Computed values

* Ca₂Cu₇Ga (P4̄m2): r²SCAN imaginary part of the interband dielectric function at 0.5 eV 110, imaginary part of the interband dielectric function at 0.75 eV 60, imaginary part of the interband dielectric function at 1 eV 42, imaginary part of the interband dielectric function at 1.25 eV 22, imaginary part of the interband dielectric function at 1.5 eV 16, imaginary part of the interband dielectric function at 2 eV 8.0
* Ga₂GePo (I4̄2d): r²SCAN+rVV10 imaginary part of the interband dielectric function at 3 eV 14, imaginary part of the interband dielectric function at 5 eV 9.4
* Y₂Sc₂O (P4/mmm): r²SCAN imaginary part of the interband dielectric function at 0.5 eV 48, imaginary part of the interband dielectric function at 0.75 eV 30, imaginary part of the interband dielectric function at 1 eV 31, imaginary part of the interband dielectric function at 1.25 eV 23, imaginary part of the interband dielectric function at 1.5 eV 15, imaginary part of the interband dielectric function at 2 eV 11
* lambda-WFe₂: r²SCAN imaginary part of the interband dielectric function at 0.5 eV 75, imaginary part of the interband dielectric function at 0.75 eV 62, imaginary part of the interband dielectric function at 1 eV 47, imaginary part of the interband dielectric function at 1.25 eV 37, imaginary part of the interband dielectric function at 1.5 eV 35, imaginary part of the interband dielectric function at 2 eV 33
* Sc₄IrZn (F4̄3m): r²SCAN imaginary part of the interband dielectric function at 0.5 eV 60, imaginary part of the interband dielectric function at 0.75 eV 40, imaginary part of the interband dielectric function at 1 eV 40, imaginary part of the interband dielectric function at 1.25 eV 28, imaginary part of the interband dielectric function at 1.5 eV 21, imaginary part of the interband dielectric function at 2 eV 28
* Sc₂ZnAl₃ (Fmmm): r²SCAN imaginary part of the interband dielectric function at 3 eV 16, imaginary part of the interband dielectric function at 5 eV 10
* SrLaMg₂ (P4/mmm): r²SCAN imaginary part of the interband dielectric function at 3 eV 8.5, imaginary part of the interband dielectric function at 5 eV 3.1
* Ti₂Pd₄Au₃ (C2/m): r²SCAN imaginary part of the interband dielectric function at 0.5 eV 51, imaginary part of the interband dielectric function at 0.75 eV 29, imaginary part of the interband dielectric function at 1 eV 26, imaginary part of the interband dielectric function at 1.25 eV 33, imaginary part of the interband dielectric function at 1.5 eV 35, imaginary part of the interband dielectric function at 2 eV 26
* CaLa₂Ga₃ (P4/mmm): r²SCAN imaginary part of the interband dielectric function at 0.5 eV 44, imaginary part of the interband dielectric function at 0.75 eV 36, imaginary part of the interband dielectric function at 1 eV 31, imaginary part of the interband dielectric function at 1.25 eV 30, imaginary part of the interband dielectric function at 1.5 eV 29, imaginary part of the interband dielectric function at 2 eV 30
* Hf₃Pd₂Cu (P4/mmm): r²SCAN imaginary part of the interband dielectric function at 0.5 eV 120, imaginary part of the interband dielectric function at 0.75 eV 76, imaginary part of the interband dielectric function at 1 eV 36, imaginary part of the interband dielectric function at 1.25 eV 20, imaginary part of the interband dielectric function at 1.5 eV 17, imaginary part of the interband dielectric function at 2 eV 10
* clathrate-II RbNa₂Ge₁₇: r²SCAN imaginary part of the interband dielectric function at 0.5 eV 48, imaginary part of the interband dielectric function at 0.75 eV 19, imaginary part of the interband dielectric function at 1 eV 7.4, imaginary part of the interband dielectric function at 1.25 eV 3.5, imaginary part of the interband dielectric function at 1.5 eV 2.2, imaginary part of the interband dielectric function at 2 eV 3.2
* AuZn2Ga8 (C2/m): r²SCAN imaginary part of the interband dielectric function at 0.5 eV 128, imaginary part of the interband dielectric function at 0.75 eV 90, imaginary part of the interband dielectric function at 1 eV 71, imaginary part of the interband dielectric function at 1.25 eV 54, imaginary part of the interband dielectric function at 1.5 eV 46, imaginary part of the interband dielectric function at 2 eV 32
* LaRh6GeSb3 (P-6m2): r²SCAN imaginary part of the interband dielectric function at 0.5 eV 29, imaginary part of the interband dielectric function at 0.75 eV 24, imaginary part of the interband dielectric function at 1 eV 20, imaginary part of the interband dielectric function at 1.25 eV 21, imaginary part of the interband dielectric function at 1.5 eV 23, imaginary part of the interband dielectric function at 2 eV 23
* Y₃Mg₃CuAuZn (P6̄): r²SCAN imaginary part of the interband dielectric function at 0.5 eV 69, imaginary part of the interband dielectric function at 0.75 eV 46, imaginary part of the interband dielectric function at 1 eV 30, imaginary part of the interband dielectric function at 1.25 eV 25, imaginary part of the interband dielectric function at 1.5 eV 24, imaginary part of the interband dielectric function at 2 eV 17
* La2C2Bi (C2/c): r²SCAN imaginary part of the interband dielectric function at 3 eV 8.2, imaginary part of the interband dielectric function at 5 eV 6.0
* Mg3Ag4Ga4 (C2/m): r²SCAN imaginary part of the interband dielectric function at 3 eV 12, imaginary part of the interband dielectric function at 5 eV 2.9
* Hf2MnAl (P4/mmm): r²SCAN imaginary part of the interband dielectric function at 3 eV 27, imaginary part of the interband dielectric function at 5 eV 11
* NbRuSn (P-62m): r²SCAN imaginary part of the interband dielectric function at 3 eV 25, imaginary part of the interband dielectric function at 5 eV 9.0
* Y₄Mg₇Si₆ (C2/m): r²SCAN imaginary part of the interband dielectric function at 0.5 eV 21, imaginary part of the interband dielectric function at 0.75 eV 22, imaginary part of the interband dielectric function at 1 eV 19, imaginary part of the interband dielectric function at 1.25 eV 17, imaginary part of the interband dielectric function at 1.5 eV 18, imaginary part of the interband dielectric function at 2 eV 19
* SrNiRh₂Ga₄ (R3̄m): r²SCAN imaginary part of the interband dielectric function at 3 eV 7.7, imaginary part of the interband dielectric function at 5 eV 6.1
* Zr₅Ga₂Se₂ (Cmce): r²SCAN imaginary part of the interband dielectric function at 0.5 eV 74, imaginary part of the interband dielectric function at 0.75 eV 46, imaginary part of the interband dielectric function at 1 eV 34, imaginary part of the interband dielectric function at 1.25 eV 26, imaginary part of the interband dielectric function at 1.5 eV 21, imaginary part of the interband dielectric function at 2 eV 16
* CaIr3Si2 (P6/mmm): r²SCAN imaginary part of the interband dielectric function at 3 eV 7.5, imaginary part of the interband dielectric function at 5 eV 5.3
* Ba₄Cd₃Tl (I4/mmm): r²SCAN imaginary part of the interband dielectric function at 0.5 eV 58, imaginary part of the interband dielectric function at 0.75 eV 39, imaginary part of the interband dielectric function at 1 eV 25, imaginary part of the interband dielectric function at 1.25 eV 16, imaginary part of the interband dielectric function at 1.5 eV 12, imaginary part of the interband dielectric function at 2 eV 13
* Ac₂Zn₆Si₃ (P6̄2m): r²SCAN imaginary part of the interband dielectric function at 3 eV 25, imaginary part of the interband dielectric function at 5 eV 7.1
* Hf₄AuC₂ (Cmcm): r²SCAN imaginary part of the interband dielectric function at 0.5 eV 44, imaginary part of the interband dielectric function at 0.75 eV 34, imaginary part of the interband dielectric function at 1 eV 26, imaginary part of the interband dielectric function at 1.25 eV 23, imaginary part of the interband dielectric function at 1.5 eV 21, imaginary part of the interband dielectric function at 2 eV 11
* Mg₂BiSe (R3̄m): r²SCAN imaginary part of the interband dielectric function at 0.5 eV 0.48, imaginary part of the interband dielectric function at 0.75 eV 0.50, imaginary part of the interband dielectric function at 1 eV 0.49, imaginary part of the interband dielectric function at 1.25 eV 0.92, imaginary part of the interband dielectric function at 1.5 eV 5.7, imaginary part of the interband dielectric function at 2 eV 7.1
* Ti₂NbSi (P4/mmm): r²SCAN imaginary part of the interband dielectric function at 0.5 eV 46, imaginary part of the interband dielectric function at 0.75 eV 50, imaginary part of the interband dielectric function at 1 eV 39, imaginary part of the interband dielectric function at 1.25 eV 30, imaginary part of the interband dielectric function at 1.5 eV 33, imaginary part of the interband dielectric function at 2 eV 26
* Ca₃Ni₂Si₄ (C2/m): r²SCAN imaginary part of the interband dielectric function at 3 eV 8.5, imaginary part of the interband dielectric function at 5 eV 6.4
* ZrTi₄N (C2/c): r²SCAN imaginary part of the interband dielectric function at 3 eV 15, imaginary part of the interband dielectric function at 5 eV 7.7
* MnCo₂GaN (P4/mmm): r²SCAN imaginary part of the interband dielectric function at 3 eV 14, imaginary part of the interband dielectric function at 5 eV 12
* Ce₃InC (Pm3̄m): r²SCAN imaginary part of the interband dielectric function at 3 eV 11, imaginary part of the interband dielectric function at 5 eV 9.6
* Ca2Ag3ZnGa4 (P-4m2): r²SCAN imaginary part of the interband dielectric function at 3 eV 6.0, imaginary part of the interband dielectric function at 5 eV 4.3